First-principles data

r2SCAN+rVV10 predicts that the reaction GeH3CH3(g) → GeH2CH3* + H* (dissociative adsorption) at the two atoms of one dimer (bare Ge and bare Ge) on otherwise H-terminated Ge(001)-(2×1) (cell cross-section 2.56 nm² parallel to the surface) (remark: not checked against measurements) has an adsorption energy before reaction, E(adsorbed) − E(separated) of -0.53 eV and a product energy referenced to the separated reactants of -1.89 eV.
rev-vdW-DF2//r2SCAN+rVV10 gives the reaction O-TaCl4* + H2 → O-TaHCl3* + HCl (co-reactant's ligand exchange; following O-H* + TaCl5 → O-TaCl4* + HCl; the grafted Ta is bonded to one O and one OH of the surface) on α-cristobalite SiO2(101) surface with 4.9 single silanol groups/nm² (calculated in a cell of 1.63 square nanometers) (remark: not checked against measurements) an E(pre-reaction complex) − E(surface) − E(gas-phase reactant) of -0.10 eV, an overall reaction energy ΔE (isolated reactants → isolated products) of 1.42 eV, a reaction energy from separated reactants to separated products at the most favorable site found of 1.27 eV, an E(adsorbed products before desorption) − E(separated reactants) of 1.17 eV and a desorption energy of the gas-phase product of 0.25 eV.